Computed values

ωB97M-V/SMD//B3LYP-D4 predicts that the 2nd TS for W-O cleavage with H2PO4⁻(aq) as the etching species and the WO2(OH)-OWO2OH cluster standing in for WO3 (3 further explicit waters, etchant at 1 mol/L, a path on which the metal first binds the new group; at this point: W-O breaks) has an IAO atomic charge at the W centre of 2.08 e and a net atomic charge of the leaving O from IAO population analysis of -0.81 e.